Within transition-state theory on r2SCAN+rVV10 (no better than guessing on published processes), the initial uptake of tris(dimethylamino)silane after the inhibitor aniline (100 Pa; a layer with a one-molecule gap in each cell wherever it stays) on bare Ru(0001) as against amorphous SiO2 with 4.1 × 10¹⁴ OH/cm² (at 10 Pa precursor) (remark: this method missed its lab check on sticking probabilities; first steps on ideal surfaces, not a film's selectivity; one patch of a glass that a learned potential made; the slab has a lower form; this approach missed its lab check on selectivity; uptake on Ru(0001) may be too high) is found to have a log10[uptake rate on Ru(0001) / uptake rate on SiO2] at 150 °C of 1.7, a log10[uptake rate on Ru(0001) / uptake rate on SiO2] at 250 °C of 2.8 and a log10[uptake rate on Ru(0001) / uptake rate on SiO2] at 350 °C of 3.5.